Simulation summary

K2NaAlO3 (#67), at T = 300 K
functional: DFT (r2SCAN)
median free path (heat carriers): 10 nm
median speed (heat carriers): 3.0 km/s
median lifetime (heat carriers): 3.5 ps

HgZnSe2 (#31), at T = 300 K
functional: r2SCAN+rVV10
median free path (heat carriers): 7.6 nm
median speed (heat carriers): 1.4 km/s
median lifetime (heat carriers): 4.1 ps

Cr4GeS8 (#216), at T = 300 K
functional: DFT (r2SCAN)
median free path (heat carriers): 130 nm
median speed (heat carriers): 3.1 km/s
median lifetime (heat carriers): 38 ps

BaZnMnTe3 (#63), at T = 300 K
functional: r2SCAN+rVV10
median free path (heat carriers): 6.1 nm
median speed (heat carriers): 1.4 km/s
median lifetime (heat carriers): 4.5 ps

Ba2ScAlS5 (#36), at T = 300 K
functional: r2SCAN+rVV10
median free path (heat carriers): 32 nm
median speed (heat carriers): 2.1 km/s
median lifetime (heat carriers): 14 ps

Be2SnSiAs4 (I-4), at 600 K
functional: DFT (r2SCAN)
median free path (heat carriers): 140 nm
median speed (heat carriers): 2.7 km/s
median lifetime (heat carriers): 49 ps

CaSn2O5 (Cmcm), at 300 K
functional: DFT (r2SCAN)
median free path (heat carriers): 20 nm
median speed (heat carriers): 2.7 km/s
median lifetime (heat carriers): 5.9 ps

MnAl2Te4 (#121), at T = 600 K
functional: r2SCAN+rVV10
median free path (heat carriers): 28 nm
median speed (heat carriers): 1.7 km/s
median lifetime (heat carriers): 15 ps

RbLaW2O8 (#12), at T = 300 K
functional: DFT (r2SCAN)
median free path (heat carriers): 21 nm
median speed (heat carriers): 2.1 km/s
median lifetime (heat carriers): 8.6 ps

LuN (#225), at T = 300 K
functional: DFT (r2SCAN)
median free path (heat carriers): 48 nm
median speed (heat carriers): 2.7 km/s
median lifetime (heat carriers): 19 ps

CaSO4 (P6222), at 300 K
functional: DFT (r2SCAN)
median free path (heat carriers): 15 nm
median speed (heat carriers): 3.4 km/s
median lifetime (heat carriers): 4.1 ps

Ti6Ge5 (#72), at T = 600 K
functional: DFT (r2SCAN)
median free path (heat carriers): 16 nm
median speed (heat carriers): 3.3 km/s
median lifetime (heat carriers): 4.9 ps